Simulation summary

1. 2H-WSe2 (space group P63/mmc), Se vacancy: the study of a defect in HSE06 (with r²SCAN+rVV10's lattice and size correction) HSE06 acceptor ionisation energy of the defect, measured from the top of the valence band 1.20 eV, ΔE between deepest V_anion level and nearest band edge (HSE06) 0.32 eV